B2 SmRh / r2SCAN / compression modulus: 110 GPa
CoPt5P [P4/mmm] / r2SCAN / compression modulus: 236 GPa
Hf4CuGa3 [Pmm2] / r2SCAN / compression modulus: 134 GPa
VPt12Ga3 [P4/mmm] / r2SCAN / compression modulus: 242 GPa
LaZr2Ag [P4mm] / r2SCAN / compression modulus: 70 GPa
CaTi2O5 [Cmcm] / r2SCAN / compression modulus: 148 GPa
NdTl [Pm-3m] / r2SCAN / compression modulus: 58 GPa
rubidium difluorophosphate [Pnma] / r2SCAN / compression modulus: 19 GPa
HfRhIrCu [Pmmm] / r2SCAN / compression modulus: 226 GPa
CsCl-type uranium monobismuthide / r2SCAN+rVV10 / compression modulus: 75 GPa
ScZr4Ru5 [P4/mmm] / r2SCAN / compression modulus: 182 GPa
MgPd4Zn8 [I4/mmm] / r2SCAN / compression modulus: 110 GPa